| compound | space group | theory | G [GPa] | Young modulus [GPa] | measured |
|---|---|---|---|---|---|
| Ta2Pd2C | P-3m1 | r²SCAN | 53 | 145 | - |
| Hf2ZrCN2 | P4/nmm | r²SCAN | 188 | 456 | - |
| NaBiO3 | Pnma | r²SCAN | 69 | 169 | - |
| CrRuRh2InAs12 | P-1 | r²SCAN | 74 | 184 | - |
| ZrVZn4 | P4/mmm | r²SCAN | 50 | 129 | - |
| Na3Sn2GeP3 | P31m | r²SCAN+rVV10 | 23 | 57 | - |
| BaS | P63/mmc | r²SCAN | 25 | 63 | - |
| BaCa3(O2)4 | P2/c | r²SCAN | 44 | 113 | - |
| GdIn17As6TeSe35 | P1 | r²SCAN+rVV10 | 10 | 26 | - |
| HfRuSb | F-43m | r²SCAN | 52 | 141 | - |
| B2 VRu | - | r²SCAN | 100 | 264 | - |
| TaSe | R-3m | r²SCAN+D4 | 24 | 63 | - |
| Sc11Te16 | P2/m | r²SCAN+rVV10 | 30 | 74 | - |
| hcp iridium | P6_3/mmc | r²SCAN | 155 | 410 | Ir (Fm-3m): shear modulus = 220 GPa (298 K); Ir (fcc, Fm-3m): Young's modulus = 517 GPa (293 K, static) |
| Be2Si2C3 | P4_2/nmc | r²SCAN+rVV10 | 202 | 460 | - |
| Mn4BAs2 | I4/mcm | r²SCAN | 48 | 106 | - |